crystal	space group	case	functional	remark	result	observed
Sc$_2$Pd$_2$Sn	#166	neutral vacant Sn site, 35-atom cell	PBEsol	-	DOS within ~0.4 eV of E$_F$ 0.425 states/eV per atom	-
Ba4ScNb3O12	Im-3m	neutral B interstitial, 40-atom cell	SCAN+rVV10	-	DOS within ~0.4 eV of E$_F$ 0.197 states/eV per atom	-
Y$_4$Ir$_3$Au	#123	-	PBEsol	-	DOS within ~0.4 eV of E$_F$ 0.502 states/eV per atom	-
U$_2$W	#139	neutral vacant U site, 27-atom cell	SOGGA	-	DOS within ~0.4 eV of E$_F$ 2.075 states/eV per atom	-
Ca$_2$Ag$_4$Zn$_3$Al	#21	Cd substitutional on Zn (8-fold site), 1 in 9	r2SCAN	doubtful	DOS within ~0.4 eV of E$_F$ 0.397 states/eV per atom	-
SnPtGe	#216	Bi substitutional on Ge, 1 in 8	PBEsol	-	DOS within ~0.4 eV of E$_F$ 0.445 states/eV per atom	-
Sc$_6$N$_5$	#12	neutral vacant N site (site 2 of 3), 33-atom cell	r2SCAN	-	DOS within ~0.4 eV of E$_F$ 0.262 states/eV per atom	-
La$_2$Pd$_3$RuGe$_4$	#115	neutral Ru-on-Pd antisite defect (5-fold site), 30-atom cell	r2SCAN	-	DOS within ~0.4 eV of E$_F$ 0.495 states/eV per atom	-
Ti$_3$WCu$_2$	#123	Pd substitutional on Cu, 12.5% Pd	r2SCAN	-	DOS within ~0.4 eV of E$_F$ 1.057 states/eV per atom	-
Fe$_7$Al$_2$	#164	-	PBEsol	-	DOS within ~0.4 eV of E$_F$ 0.892 states/eV per atom; spin polarisation of the electronic states near the Fermi level -6.63 %; maximum atom-resolved spin moment 2.311 μB	-
ZrVN2	P3m1	Nb substituting for Zr (site 1 of 3), 16.7% Nb	HSE06	-	DOS within ~0.4 eV of E$_F$ 0.360 states/eV per atom	-
LaYMn$_4$Si$_4$	#123	-	HSE06	-	DOS within ~0.4 eV of E$_F$ 0.351 states/eV per atom; spin polarisation of the electronic states near the Fermi level -32.08 %; maximum atom-resolved spin moment 3.808 μB	-
MgPt$_8$	#139	Ni substitutional on Pt (next to 1 Mg and 11 Pt), 1 in 24	r2SCAN+rVV10	-	DOS within ~0.4 eV of E$_F$ 0.984 states/eV per atom	-
Y$_4$Ag	#139	-	WC	-	DOS within ~0.4 eV of E$_F$ 1.470 states/eV per atom	-
B2 RhIn	-	-	HSE06	-	DOS within ~0.4 eV of E$_F$ 0.369 states/eV per atom	-
IrCu$_7$	#225	neutral vacant Ir site, 32-atom cell	r2SCAN	-	DOS within ~0.4 eV of E$_F$ 0.456 states/eV per atom	-
HfZrAl4	F-43m	neutral Hf vacancy, 24-atom cell	HISS	-	DOS within ~0.4 eV of E$_F$ 0.317 states/eV per atom	-
Y$_3$RuGa$_3$Ge$_2$	#157	-	PBEsol	-	DOS within ~0.4 eV of E$_F$ 0.369 states/eV per atom	-
Zr$_4$Ti$_3$N$_7$	#2	-	PBEsol	-	DOS within ~0.4 eV of E$_F$ 0.374 states/eV per atom	-
Nb5W	Cmmm	-	r2SCAN+D3(BJ)-ATM	-	DOS within ~0.4 eV of E$_F$ 1.157 states/eV per atom	-
Hf4N5	I4/m	-	PBEsol	-	DOS within ~0.4 eV of E$_F$ 0.176 states/eV per atom	-
LaZnAl2Si	I4mm	neutral Si-on-Zn antisite, 25-atom cell	HSE06	-	DOS within ~0.4 eV of E$_F$ 0.339 states/eV per atom	-
MnGaGe	#129	-	TASK	-	DOS within ~0.4 eV of E$_F$ 0.383 states/eV per atom; spin polarisation of the electronic states near the Fermi level -23.09 %; maximum atom-resolved spin moment 3.240 μB	ordered moment = 1.66 μB (Cu2Sb type, for Mn, M(I) site)
La$_5$GeSi$_2$	#69	-	BEEF-vdW	-	DOS within ~0.4 eV of E$_F$ 1.101 states/eV per atom	-
V$_5$GaGe$_2$	#140	-	HSE06	-	DOS within ~0.4 eV of E$_F$ 0.553 states/eV per atom	-
HfW$_3$Mo$_4$N$_8$	#6	C substitutional on N (site 5 of 8), 12.5% C	optB88-vdW	-	DOS within ~0.4 eV of E$_F$ 0.378 states/eV per atom	-
Fe$_6$Co$_5$Pt	#164	Ni substitutional on Fe (next to 8 Co and 6 Fe), 1 in 18	HISS	-	DOS within ~0.4 eV of E$_F$ 0.153 states/eV per atom; spin polarisation of the electronic states near the Fermi level 34.43 %; total spin moment m$_s$ of the cell 87.01 μB; maximum atom-resolved spin moment 3.592 μB	-
Zr$_4$HF$_3$	#121	-	PBEsol	-	DOS within ~0.4 eV of E$_F$ 0.617 states/eV per atom	-
φ-AgIn2	I4/mcm	-	vdW-DF2	-	DOS within ~0.4 eV of E$_F$ 0.494 states/eV per atom	-
Sc$_3$Te$_4$	#65	neutral vacant Te site (4-fold site), 28-atom cell	LDA	-	DOS within ~0.4 eV of E$_F$ 0.572 states/eV per atom	-
Ta3Mo13	Amm2	Hf substituting for Ta (site 1 of 2), 1 in 6	r2SCAN+SOC	-	DOS within ~0.4 eV of E$_F$ 0.491 states/eV per atom	-
B1 HfN	-	Cu substitutional on Hf, 1 in 27	PBEsol	doubtful	DOS within ~0.4 eV of E$_F$ 0.257 states/eV per atom	-